Ir$_5$CrMo$_2$ in Amm2, No. 38, neutral Mo-on-Ir antisite defect (site 2 of 3), 32 atoms per supercell, pure elements as reference / MACE-MPA-0 (machine-learned potential) / formation energy E$_f$: 0.50 eV
Ru$_3$Mo$_2$Si$_3$Ge$_2$ in P2/m, No. 10, neutral Si vacancy defect (next to 2 Ge, 4 Mo, 4 Ru and 4 Si), 30 atoms per supercell, pure elements as reference / DFT-r2SCAN / formation energy E$_f$: 1.66 eV
ordered Zr$_{0.875}$Ti$_{0.125}$N in P4/mmm, No. 123, neutral B interstitial, 32 atoms per supercell, pure elements as reference / DFT-PBEsol / formation energy E$_f$: 3.48 eV
HgO in C2/c, neutral H interstitial, 36-atom cell, Hg-rich / r²SCAN+D3(BJ)+SOC (remark: doubtful: it includes the strain energy of another functional's geometry) / formation energy E$_f$: 0.19 eV
TiTa$_3$Mg$_4$N$_8$ in R-3m, No. 166, neutral Ta vacancy defect, 32 atoms per supercell, pure elements as reference / DFT-PBEsol / formation energy E$_f$: 5.18 eV
Pd6NiAg in P4/mmm, neutral Ag-on-Pd antisite (next to 4 Ag and 8 Pd), 32-atom cell, from the pure elements / DFT-PBEsol / formation energy E$_f$: -0.03 eV
PtSSe in P-3m1, No. 164, neutral Se-on-S antisite defect, 24 atoms per supercell, pure elements as reference / rev-vdW-DF2 / formation energy E$_f$: 0.11 eV
RhIr$_3$Si$_4$ in Pm, No. 6, neutral Si vacancy defect (site 3 of 4), 32 atoms per supercell, pure elements as reference / PET-OMat-S (machine-learned potential) / formation energy E$_f$: 3.13 eV
In$_5$PdCa in P4/mmm, No. 123, neutral Pd vacancy defect, 28 atoms per supercell, pure elements as reference / DFT-HSE06 (remark: doubtful: it includes the strain energy of another functional's geometry) / formation energy E$_f$: 2.20 eV
Nb$_2$Ge in I4/mcm, No. 140, neutral Ge vacancy defect, in the niobium-rich limit, using a cell of 24 atoms / DFT-r2SCAN / formation energy E$_f$: 1.54 eV
ordered Cs$_{1.5}$Na$_{1.5}$As in R-3m, No. 166, neutral Li interstitial, 32 atoms per supercell, pure elements as reference / PET-OMat-S (machine-learned potential) / formation energy E$_f$: -0.22 eV
PbCaSr$_2$Se$_4$ in P2/m, No. 10, neutral Pb-on-Ca antisite defect, 32 atoms per supercell, pure elements as reference / DFT-r2SCAN / formation energy E$_f$: 3.30 eV